Simulation summary

1. Zr2VWSe8, sheet, on the lattice of Zr2VWS8: PBEsol density of states within about 0.2 eV of the Fermi level 0.588 states/eV per atom, spin polarisation near the Fermi level 26.56 %
2. Ti2SiGe in P-6m2: PBEsol (remark: doubtful) density of states within about 0.2 eV of the Fermi level 0.486 states/eV per atom
3. Si2GeSn in P3m1, (10-10)-plane biaxial strain: -1.2%: SCAN density of states within about 0.2 eV of the Fermi level 0.018 states/eV per atom
4. Ru2Nb3C2N3 in Amm2: PBE density of states within about 0.2 eV of the Fermi level 0.434 states/eV per atom
5. HfMoC in P3m1: PBE density of states within about 0.2 eV of the Fermi level 0.660 states/eV per atom, mean Fermi velocity 2.095 10⁵ m/s, Drude plasma energy (mean over directions) 2.208 eV, Drude plasma energy (in the basal plane) 2.300 eV, Drude plasma energy (along c) 2.014 eV, resistivity times mean free path, ρλ (mean over directions) 21.14 10⁻¹⁶ Ω m²
6. Ta3SiGe4 in P-43m: PBEsol density of states within about 0.2 eV of the Fermi level 0.669 states/eV per atom
7. AgCuAl4 in P4/mmm: PBE density of states within about 0.2 eV of the Fermi level 0.331 states/eV per atom
8. ScTaInC in P-6m2: r²SCAN density of states within about 0.2 eV of the Fermi level 0.267 states/eV per atom